formula, space group, system, method, result
Cd2P3Cl, #15, n-type carriers, HSE06 + SOC, Seebeck coefficient at 900 K (doping 1e+18 per cm³) -575 μV/K; Seebeck coefficient at 900 K (doping 1e+19 per cm³) -378 μV/K; Seebeck coefficient at 900 K (doping 1e+20 per cm³) -191 μV/K; Seebeck coefficient at 900 K (doping 1e+21 per cm³) -53 μV/K
Na6PbO5, #107, -, DFT-r2SCAN, mean on site force constant (Na) 67 N/m; mean on site force constant (Pb) 341 N/m; mean on site force constant (O) 126 N/m
Sr2ScGaS5, Cmc21, at 600 K, DFT-r2SCAN, lattice thermal conductivity 1.3 W/(m K); isotopically pure lattice thermal conductivity 1.3 W/(m K); lattice thermal conductivity in 100 nm grains 1.1 W/(m K); lattice thermal diffusivity 0.75 mm²/s; isochoric heat capacity 1.77 MJ/(m³ K); heat capacity weighted anharmonic linewidth percent of frequency 4.2
Ca2SF2, P-3m1, at 300 K, DFT-r2SCAN, lattice thermal conductivity within one 100 nm grain (a) 4.9 W/(m K); lattice thermal conductivity within one 100 nm grain (b) 4.9 W/(m K); lattice thermal conductivity within one 100 nm grain (c) 6.0 W/(m K)